Simulation summary

## orthorhombic Cu$_{2}$ZnSiTe$_{2}$S$_{2}$ (No. 42)
hybrid DFT (HSE06) results
calculated energy gap: 0.96 eV

## SrC2O4·H2O (P-1)
DFT (r2SCAN) results
electronic band gap at the r2SCAN level without SOC: 4.01 eV

## tetragonal Sc$_{5}$PdCu$_{4}$ (No. 123)
DFT (r2SCAN) results
ΔH$_{f}$: -0.40 eV atom⁻¹

## monoclinic Pt$_{2}$CuZn$_{6}$ (No. 12)
DFT (r2SCAN) results
bulk modulus K: 146 GPa